According to harmonic transition-state theory on rev-vdW-DF2, the CH3CH(CH3)OH* → CH3CH(CH3)O* + H* step on the (0001) facet of Ru precovered with 1.3 COD per nm² (1.59 nm² cell, cod: 1,5-cyclooctadiene) (remark: this method missed its lab check on clean surfaces' barriers; may be too fast, as any rise to the separated fragments isn't counted) has a log10(kf/s⁻¹) at 200 °C of 9.3, a log10(kf/s⁻¹) at 300 °C of 10.0 and a log10(kf/s⁻¹) at 400 °C of 10.4. At the harmonic transition-state theory on optB88-vdW//rev-vdW-DF2 level, the reaction of adsorbed Ir(CH2CHCH2)(CO)3 with adsorbed O to give adsorbed Ir(CH2CCH2)(CO)3 and adsorbed OH on Ir(111) pre-covered with 7.4 O atoms per nm² (1.61 nm² cell) (remark: the same calculation in rev-vdW-DF2 missed its lab check on clean surfaces' barriers; a ligand is bound by another atom than usual; an adsorbed state may be short-lived; the barrier may be far too high, as the path may not begin at the reactant's lowest pose; may be too fast, as any rise to the separated fragments isn't counted) shows a log10 of the site-normalized forward rate constant in s⁻¹ at unit coverages, 200 °C of -1.2, a log10 of the site-normalized forward rate constant in s⁻¹ at unit coverages, 300 °C of 1.5 and a log10 of the site-normalized forward rate constant in s⁻¹ at unit coverages, 400 °C of 3.4.